First-principles data

compound; symmetry; case; theory; result
HfZrN₂; P4/mmm, tetragonal; (110) surface, thickness t = 6.9 Å; GGA-PBE; mean density of states in a window of roughly ±0.2 eV centred on E_F 0.370 states/eV per atom
WIrO₄; Cmmm, orthorhombic; (010) surface, thickness t = 6.7 Å; GGA-PBEsol; mean density of states in a window of roughly ±0.2 eV centred on E_F 0.812 states/eV per atom
gamma-zirconium monohydride; -; -; GGA-PBEsol; "mean density of states in a window of roughly ±0.2 eV centred on E_F 0.543 states/eV per atom; mean Fermi velocity ⟨v_F⟩ 3.520 10⁵ m/s"
LiGeSi; R3m, rhombohedral; (112̄0) surface, thickness t = 7.7 Å; PBEsol+D3(BJ)+SOC; mean density of states in a window of roughly ±0.2 eV centred on E_F 0.221 states/eV per atom
B27 titanium monosilicide; -; (001) surface, thickness t = 12.3 Å; MS2; mean density of states in a window of roughly ±0.2 eV centred on E_F 0.713 states/eV per atom
TiVW₂N₂; Imm2, orthorhombic; (100) surface, thickness t = 4.2 Å; r2SCAN+rVV10; mean density of states in a window of roughly ±0.2 eV centred on E_F 0.731 states/eV per atom
ScZr₂C₃; I4/mmm, tetragonal; -; GGA-PBEsol; mean density of states in a window of roughly ±0.2 eV centred on E_F 0.319 states/eV per atom
cubic zirconium nitride; -; (001) surface, thickness t = 4.6 Å; optB88-vdW; mean density of states in a window of roughly ±0.2 eV centred on E_F 0.512 states/eV per atom
LiCoAs; P4/nmm, tetragonal; (001) surface, thickness t = 12.1 Å; GGA-PBEsol; mean density of states in a window of roughly ±0.2 eV centred on E_F 0.789 states/eV per atom
NaHg₂; -; (10-10) film, ca. 14 Å thick, outermost mercury exchanged for indium; BLYP; mean density of states in a window of roughly ±0.2 eV centred on E_F 0.483 states/eV per atom
HfZr₃; P6̄m2, hexagonal; (112̄0) surface, thickness t = 6.4 Å; RPBE; mean density of states in a window of roughly ±0.2 eV centred on E_F 1.433 states/eV per atom
PtPdSi₂; P2₁/m, monoclinic; (010) surface, thickness t = 3.6 Å; GGA-PBE; mean density of states in a window of roughly ±0.2 eV centred on E_F 0.618 states/eV per atom